Computed values

When the gas-phase dissociative ionization e⁻ + Ge(NH2) → Ge⁺ + NH2 + 2 e⁻ is calculated with CCSD(T)//ωB97X-D3(BJ) (remark: not checked against measurements), the reaction threshold energy from thermochemistry at 0 K is 11.41 eV. When the gas-phase dissociative electron attachment e⁻ + VO(OH) → VO + OH⁻ is calculated with B2GP-PLYP-D3(BJ)//ωB97X-D3(BJ) (remark: not checked against measurements), the reaction threshold energy from thermochemistry at 0 K is 2.72 eV. We ran r2SCAN-D4//ωB97X-D3(BJ) on the gas-phase dissociative ionization e⁻ + AlMe(hfac) → Al(hfac)⁺ + CH3 + 2 e⁻ (hfac: hexafluoroacetylacetonato) (remark: not checked against measurements) and found that its reaction threshold energy from thermochemistry at 0 K is 10.62 eV. We ran r2SCAN-D4//ωB97X-D3(BJ) on the gas-phase dissociative electron attachment e⁻ + SiMe(NCO) → Si(NCO)⁻ + CH3 (remark: not checked against measurements) and found that its reaction threshold energy from thermochemistry at 0 K is 1.47 eV. When the gas-phase dissociative ionization e⁻ + Ru(acac)(CO) → Ru(acac) + CO⁺ + 2 e⁻ (acac: acetylacetonato) is calculated with B2GP-PLYP-D3(BJ)//ωB97X-D3(BJ) (remark: not checked against measurements; a ground state's spin is unsure), the reaction threshold energy from thermochemistry at 0 K is 16.71 eV. We ran ωB97M-V//ωB97X-D3(BJ) on Cl-atom loss on electron ionization of gaseous POCl2 (products: POCl⁺ + Cl + 2 e⁻) (remark: not checked against measurements) and found that its reaction threshold energy from thermochemistry at 0 K is 12.60 eV. When the gas-phase dissociative ionization e⁻ + CuH(dmap) → CuH⁺ + dmap + 2 e⁻ (dmap: 1-dimethylamino-2-propoxo) is calculated with r2SCAN-D4//ωB97X-D3(BJ) (remark: not checked against measurements), the reaction threshold energy from thermochemistry at 0 K is 12.23 eV. When the dipolar dissociation (DD) channel e⁻ + CrS2 → S⁻ + [CrS]⁺ + e⁻ (gas phase) is calculated with ωB97M-V//ωB97X-D3(BJ) (remark: not checked against measurements; unsure, as CCSD(T) disagrees; spin-contaminated), the reaction threshold energy from thermochemistry at 0 K is 8.58 eV. When the gas-phase electron-impact dissociative ionization BiOCl + e⁻ → O⁺ + BiCl + 2e⁻ is calculated with B2GP-PLYP-D3(BJ)//ωB97X-D3(BJ) (remark: not checked against measurements), the reaction threshold energy from thermochemistry at 0 K is 17.19 eV. When B(OH)(g) + e⁻ → B(g) + OH⁻(g) is calculated with PBE0-D3(BJ)//ωB97X-D3(BJ) (remark: not checked against measurements), the reaction threshold energy from thermochemistry at 0 K is 5.09 eV. We ran ωB97M-V//ωB97X-D3(BJ) on the gas-phase dissociative ionization e⁻ + B(allyl)Me2 → B(allyl)Me⁺ + CH3 + 2 e⁻ (remark: not checked against measurements) and found that its reaction threshold energy from thermochemistry at 0 K is 10.29 eV. We ran CCSD(T)//ωB97X-D3(BJ) on the gas-phase ion-pair formation e⁻ + AsH2(OiPr) → AsH2⁻ + OiPr⁺ (rearranged) + e⁻ (remark: not checked against measurements) and found that its reaction threshold energy from thermochemistry at 0 K is 7.36 eV. We ran B2GP-PLYP-D3(BJ)//ωB97X-D3(BJ) on O-atom loss on electron ionization of gaseous PO(OH)2 (products: P(OH)2⁺ + O + 2 e⁻) (remark: not checked against measurements) and found that its reaction threshold energy from thermochemistry at 0 K is 12.47 eV. When the gas-phase dissociative electron attachment e⁻ + Rh(MeCp)(cod) → Rh(cod)⁻ + MeCp (cod: 1,5-cyclooctadiene) is calculated with r2SCAN-D4//ωB97X-D3(BJ) (remark: not checked against measurements; a ground state's spin is unsure), the reaction threshold energy from thermochemistry at 0 K is 3.74 eV. We ran PBE0-D3(BJ)//ωB97X-D3(BJ) on the gas-phase dissociative electron attachment e⁻ + Fe(CO)(NO) → Fe(NO)⁻ + CO (remark: not checked against measurements) and found that its reaction threshold energy from thermochemistry at 0 K is 0.29 eV. When the gas-phase dissociative electron attachment e⁻ + IrOF → IrF + O⁻ is calculated with ωB97M-V//ωB97X-D3(BJ) (remark: not checked against measurements; unsure, as CCSD(T) disagrees; includes a large, rough spin-orbit shift), the reaction threshold energy from thermochemistry at 0 K is 4.03 eV. When the gas-phase dissociative ionization e⁻ + In(vinyl)3 → In(vinyl)2 + C2H3⁺ + 2 e⁻ is calculated with PBE0-D3(BJ)//ωB97X-D3(BJ) (remark: not checked against measurements), the reaction threshold energy from thermochemistry at 0 K is 11.67 eV. When the gas-phase dissociative ionization e⁻ + TeCl(NHMe) → TeCl⁺ + NHMe + 2 e⁻ is calculated with ωB97M-V//ωB97X-D3(BJ) (remark: not checked against measurements), the reaction threshold energy from thermochemistry at 0 K is 11.03 eV. When the gas-phase ion-pair formation e⁻ + AlMe2(NSi2H6) → AlMe2⁺ + NSi2H6⁻ + e⁻ is calculated with CCSD(T)//ωB97X-D3(BJ) (remark: not checked against measurements), the reaction threshold energy from thermochemistry at 0 K is 8.19 eV. When Cl-atom loss on electron ionization of gaseous Mg(SiH3)Cl (products: Mg(SiH3)⁺ + Cl + 2 e⁻) is calculated with CCSD(T)//ωB97X-D3(BJ) (remark: not checked against measurements), the reaction threshold energy from thermochemistry at 0 K is 11.33 eV. We ran r2SCAN-D4//ωB97X-D3(BJ) on the gas-phase dissociative ionization e⁻ + MgH(NHMe) → MgH⁺ + NHMe + 2 e⁻ (remark: not checked against measurements) and found that its reaction threshold energy from thermochemistry at 0 K is 10.01 eV. We ran CCSD(T)//ωB97X-D3(BJ) on the gas-phase dissociative electron attachment e⁻ + HfCl4(NH3) → HfCl4⁻ + NH3 (remark: not checked against measurements) and found that its reaction threshold energy from thermochemistry at 0 K is -0.16 eV. We ran CCSD(T)//ωB97X-D3(BJ) on F-atom loss on electron ionization of gaseous RuFCl3 (products: RuCl3⁺ + F + 2 e⁻) (remark: not checked against measurements; some of this molecule's thresholds have a large triples correction; a ground state's spin is unsure) and found that its reaction threshold energy from thermochemistry at 0 K is 12.69 eV. We ran CCSD(T)//ωB97X-D3(BJ) on the CH3CF2CH2 + H⁻ channel of DEA to gaseous CH3CF2CH3 (parent molecule: 2,2-difluoropropane) (remark: not checked against measurements) and found that its reaction threshold energy from thermochemistry at 0 K is 3.73 eV. When the gas-phase electron-impact dissociative ionization CH2BrI + e⁻ → H⁺ + CHBrI + 2e⁻ is calculated with CCSD(T)//ωB97X-D3(BJ), the reaction threshold energy from thermochemistry at 0 K is 17.70 eV. We ran r2SCAN-D4//ωB97X-D3(BJ) on the gas-phase dissociative ionization e⁻ + C2H5 → C2H4⁺ + H + 2 e⁻ (parent molecule: ethyl radical) (remark: not checked against measurements) and found that its reaction threshold energy from thermochemistry at 0 K is 11.93 eV. When the gas-phase dissociative electron attachment e⁻ + AcOMe → CH3CO + OCH3⁻ (parent molecule: methyl acetate) is calculated with PBE0-D3(BJ)//ωB97X-D3(BJ) (remark: not checked against measurements), the reaction threshold energy from thermochemistry at 0 K is 2.73 eV. When the Mo(CO)4 + H⁻ channel of DEA to gaseous MoH(CO)4 is calculated with PBE0-D3(BJ)//ωB97X-D3(BJ) (remark: not checked against measurements), the reaction threshold energy from thermochemistry at 0 K is 1.06 eV. We ran PBE0-D3(BJ)//ωB97X-D3(BJ) on the gas-phase dissociative ionization e⁻ + Hf(OMe)4(AsH3) → Hf(OMe)3(AsH3) + OCH3⁺ (rearranged) + 2 e⁻ (remark: not checked against measurements) and found that its reaction threshold energy from thermochemistry at 0 K is 12.15 eV. When the gas-phase dissociative electron attachment e⁻ + Me2C=CH2 → CH3CCH2⁻ + CH3 (parent molecule: isobutene) is calculated with B2GP-PLYP-D3(BJ)//ωB97X-D3(BJ) (remark: not checked against measurements), the reaction threshold energy from thermochemistry at 0 K is 3.57 eV. When the gas-phase dissociative ionization e⁻ + SnS2 → SnS⁺ + S + 2 e⁻ is calculated with PBE0-D3(BJ)//ωB97X-D3(BJ) (remark: not checked against measurements), the reaction threshold energy from thermochemistry at 0 K is 11.54 eV. We ran r2SCAN-D4//ωB97X-D3(BJ) on the gas-phase dissociative electron attachment e⁻ + TaCl5(thf) → TaCl4(thf)⁻ + Cl (thf: tetrahydrofuran) (remark: not checked against measurements) and found that its reaction threshold energy from thermochemistry at 0 K is 2.61 eV.